First-principles data

Crystal & Space group & Theory & Lowest optical phonon at the zone centre (negative if imaginary) [cm⁻¹] \\
\hline
triclinic CuAgIn$_{2}$Se$_{2}$Te$_{2}$ & P1, #1 & GGA-PBEsol & 40.08 \\